At the r²SCAN level, an O atom (bonded to 2 In and 2 Zn; 1.77 Å from the defect) at interstitial H (charge +1; as a hydroxyl; nearest metals Zn at 2.4 Å, Zn at 2.4 Å, In at 2.7 Å, In at 2.7 Å and In at 2.7 Å) in amorphous InGaZnO4 of low density (5.24 g/cm³) (remark: such values missed their lab check; a learned potential made the glass; the sign means little, as η is near 1) shows a ¹⁷O quadrupole coupling C_Q (eQV_zz/h) of 1.50 MHz and an asymmetry parameter of the nuclear quadrupole interaction of 0.96.